{"compound": "HgTh(AsO₄)₂", "space_group": "I4̄m2", "method": "r2SCAN+rVV10", "crystal density [g/cc]": 7.05, "decomposition energy (negative if stable) [meV atom⁻¹]": -4, "cohesive energy Ec [eV/atom]": 4.97}
{"compound": "YTh3N5", "space_group": "P3m1", "method": "r2SCAN meta-GGA", "crystal density [g/cc]": 9.03, "decomposition energy (negative if stable) [meV atom⁻¹]": 84, "cohesive energy Ec [eV/atom]": 6.87}
{"compound": "Gd₂Ir₆B", "space_group": "Fm3̄m", "method": "r2SCAN meta-GGA", "crystal density [g/cc]": 17.56, "decomposition energy (negative if stable) [meV atom⁻¹]": 31, "cohesive energy Ec [eV/atom]": 6.97, "density of states at the Fermi energy [per eV per atom]": 0.41}
{"compound": "AcInTe2", "space_group": "Fm-3m", "method": "r2SCAN+rVV10", "crystal density [g/cc]": 7.61, "decomposition energy (negative if stable) [meV atom⁻¹]": 131, "cohesive energy Ec [eV/atom]": 4.05}